Calculated properties

Ta4Mo2Re2O23 (R32) was studied in r2SCAN+rVV10, where its magnetic moment per atom equals 0.00 μ_B/atom.
Ba4B11O20F (Cmc21) was studied in r2SCAN meta-GGA, where its magnetic moment per atom equals 0.00 μ_B/atom.
Within r2SCAN+rVV10, Zr2O2SeS (P4/nmm) is found to have a magnetic moment per atom of 0.00 μ_B/atom.
Within r2SCAN meta-GGA, Be3Al2Si6O18 (P6/mcc) is found to have a magnetic moment per atom of 0.00 μ_B/atom.
VTiAlO4 (Imma) was studied in r2SCAN meta-GGA, where its magnetic moment per atom equals 0.00 μ_B/atom.
GaAuCo4Fe6 (P4/mmm) was studied in r2SCAN meta-GGA, where its magnetic moment per atom equals 0.00 μ_B/atom.
Within r2SCAN+rVV10, MgLiSb (P42/mmc) is found to have a magnetic moment per atom of 0.00 μ_B/atom.
NiMg3O4 (Pm-3m) was studied in r2SCAN+U+rVV10, where its magnetic moment per atom equals 0.00 μ_B/atom.
copper(II) bisulfate (Cu(HSO4)2) (P21/c) was studied in r2SCAN+U (remark: the magnetic order is undecided), where its magnetic moment per atom equals 0.08 μ_B/atom.
Within r2SCAN meta-GGA, Cu2TiAs2 (P-3m1) is found to have a magnetic moment per atom of 0.00 μ_B/atom.
Within r2SCAN+U, WTeO6 (Imma) is found to have a magnetic moment per atom of 0.00 μ_B/atom.
calcium-ferrite-type CaGa2O4 (Pnma) was studied in r2SCAN meta-GGA, where its magnetic moment per atom equals 0.00 μ_B/atom.
Pd8La2Si3As2 (Cmce) was studied in r2SCAN meta-GGA, where its magnetic moment per atom equals 0.00 μ_B/atom.
CoYSi2 (P63/mmc) was studied in r2SCAN meta-GGA, where its magnetic moment per atom equals 0.00 μ_B/atom.
Within r2SCAN meta-GGA, SnGe9 (P-1) is found to have a magnetic moment per atom of 0.00 μ_B/atom.
SiSbH (P-3m1) was studied in r2SCAN+D4, where its magnetic moment per atom equals 0.00 μ_B/atom.
W3TaC4 (P63/mmc) was studied in r2SCAN meta-GGA, where its magnetic moment per atom equals 0.00 μ_B/atom.
Rb3Ta2As4O12I (R-3) was studied in r2SCAN meta-GGA, where its magnetic moment per atom equals 0.00 μ_B/atom.
Ge5Si3 (P-43m) was studied in r2SCAN meta-GGA, where its magnetic moment per atom equals 0.00 μ_B/atom.
Within r2SCAN+rVV10, AlCsTeS (Cc) is found to have a magnetic moment per atom of 0.00 μ_B/atom.
orthorhombic calcium hafnate was studied in HSEsol, where its magnetic moment per atom equals 0.00 μ_B/atom.
Within r2SCAN meta-GGA, Y3InAs2Te2 (P3m1) is found to have a magnetic moment per atom of 0.00 μ_B/atom.
Within SCAN, brownmillerite AlMnSr2O5 is found to have a magnetic moment per atom of 0.00 μ_B/atom.
Within r2SCAN meta-GGA, AlLuLa2Si2O10 (P-1) is found to have a magnetic moment per atom of 0.00 μ_B/atom.
AlNi2KO6 (R-3) was studied in r2SCAN+U, where its magnetic moment per atom equals 0.00 μ_B/atom.
MgHf2 (P-3m1) was studied in r2SCAN meta-GGA, where its magnetic moment per atom equals 0.00 μ_B/atom.
Zr3O (P6222) was studied in revTPSS, where its magnetic moment per atom equals 0.00 μ_B/atom.
Pd5Lu3 (Cmcm) was studied in r2SCAN+rVV10, where its magnetic moment per atom equals 0.00 μ_B/atom.
Within r2SCAN meta-GGA, AlFeIr2 (Fm-3m) is found to have a magnetic moment per atom of 1.14 μ_B/atom.
Within r2SCAN+rVV10, GaRbSe3 (P21/c) is found to have a magnetic moment per atom of 0.00 μ_B/atom.
Be2MgTe3 (Cmc21) was studied in HSE06 hybrid DFT, where its magnetic moment per atom equals 0.00 μ_B/atom.
TaSnS3 (P-1) was studied in r2SCAN+rVV10, where its magnetic moment per atom equals 0.00 μ_B/atom.